Computed values

When tellurium on the arsenic site (Te_As) in monoclinic In2Al2P3As (Pm) (1 in 4) is calculated with MACE-MPA-0+D3(BJ) (machine-learned potential), the substitution energy is 0.30 eV.

We ran RPBE on substitutional iridium (Ir_Os) in hexagonal Os (P63/mmc) (1 in 36) (remark: doubtful: it includes the strain energy of another functional's geometry) and found that its substitution energy is -0.05 eV.

We ran DFT-PBE on carbon on the nitrogen site (C_N) (next to 6 Zr) in triclinic Hf3Zr4N7 (P-1) (1 in 14) and found that its substitution energy is 1.23 eV.

When tungsten on the hafnium site (W_Hf) in hexagonal HfTa2NbN4 (P-6m2) (1 in 4) is calculated with DFT-PBE (remark: doubtful: it includes the strain energy of another functional's geometry), the substitution energy is 3.03 eV.

When Si substituting for Al in C11b Cr2Al (I4/mmm) (1 in 9) is calculated with MACE-MPA-0 (machine-learned potential), the substitution energy is -0.31 eV.

We ran MACE-MPA-0 (machine-learned potential) on arsenic on the sulfur site (As_S) (next to 3 Ta) in trigonal TaWS2Se2 (P3m1) (1 in 8) (remark: doubtful: it includes the strain energy of another functional's geometry) and found that its substitution energy is 1.65 eV.

When aluminum on the gallium site (Al_Ga) (4-fold site) in monoclinic Ga4SnO8 (C2/m) (1 in 8) is calculated with DFT-PBEsol, the substitution energy is -2.72 eV.

We ran SCAN on N substituting for C (site 1 of 2) in W2C (P-31m) (1 in 9) (remark: doubtful: it includes the strain energy of another functional's geometry) and found that its substitution energy is -0.27 eV.

We ran DFT (LDA) on I substituting for Te (site 3 of 5) in Ge2InSbTe5 (P3m1) (1 in 20) (remark: doubtful: it includes the strain energy of another functional's geometry) and found that its substitution energy is -0.35 eV.

When Mn substituting for Ti in Ti2AlC MAX phase (P63/mmc) (1 in 16) is calculated with PET-OMat-S (machine-learned potential), the substitution energy is 1.29 eV.

We ran DFT-PBEsol on indium on the silicon site (In_Si) in γ-Mg2SiO4 (1 in 4) (remark: doubtful) and found that its substitution energy is 6.45 eV.

We ran DFT-PBEsol on germanium on the phosphorus site (Ge_P) in cubic BP (1 in 27) (remark: doubtful) and found that its substitution energy is 2.21 eV.

When S substituting for P in YAlPAs (Pmm2) (1 in 8) is calculated with SevenNet-l3i5 (machine-learned potential), the substitution energy is -1.38 eV.

We ran DFT-PBE on potassium on the strontium site (K_Sr) in cubic BaSrNb2O6 (Fm-3m) (1 in 4) (remark: doubtful) and found that its substitution energy is 0.60 eV.

When cadmium on the lithium site (Cd_Li) in orthorhombic LiAuS (Fddd) (1 in 8) is calculated with DFT-r2SCAN, the substitution energy is 2.79 eV.

When Sb substituting for Se in NbMoS2Se2 (P-6m2) (1 in 8) is calculated with rev-vdW-DF2 (remark: doubtful: it includes the strain energy of another functional's geometry), the substitution energy is 1.34 eV.

We ran DFT-PBE on nickel on the palladium site (Ni_Pd) (site 1 of 3) in monoclinic Ti5Pd3Si8 (Pm) (1 in 6) (remark: doubtful: it includes the strain energy of another functional's geometry) and found that its substitution energy is 0.31 eV.

We ran DFT-PBEsol on hafnium on the silicon site (Hf_Si) in CsCl-type SiRu (1 in 16) (remark: doubtful: it includes the strain energy of another functional's geometry) and found that its substitution energy is 0.06 eV.

We ran PBE+D3(BJ) on Bi substituting for S (site 1 of 3) in W4Se5S3 (Cm) (1 in 6) and found that its substitution energy is 3.06 eV.

We ran revTPSS on bromine on the sulfur site (Br_S) in orthorhombic Mg3SSeTe (Imm2) (1 in 5) (remark: doubtful: it includes the strain energy of another functional's geometry) and found that its substitution energy is 1.81 eV.

We ran DFT-PBE on phosphorus on the silicon site (P_Si) (next to 4 Si) in cubic SnSi7 (P-43m) (1 in 28) and found that its substitution energy is 0.38 eV.

We ran DFT-PBE on Bi substituting for Mg in Mg8SiGe3 (Pm-3m) (1 in 16) (remark: doubtful) and found that its substitution energy is 1.61 eV.

We ran DFT-r2SCAN on manganese on the lead site (Mn_Pb) in antiperovskite Ca3PbO (Pm-3m) (1 in 8) (remark: doubtful) and found that its substitution energy is 3.55 eV.

We ran PET-OMAD-S (machine-learned potential) on selenium on the phosphorus site (Se_P) (next to 3 Ga and 1 In) in rhombohedral In2Ga2P3As (R3m) (1 in 12) and found that its substitution energy is -0.28 eV.